Calculated properties

When BSe (space group P6₃/mmc) is calculated with DFT-HSE06, the calculated band-gap energy is 2.38 eV.